Calculated properties

At the DFT-r2SCAN level, Al$_{3}$Ir [#194] shows a net magnetization of 0.00 μB/atom. At the DFT-PBE level, RhOs$_{4}$Ta$_{4}$ [#139] shows a net magnetization of 0.00 μB/atom.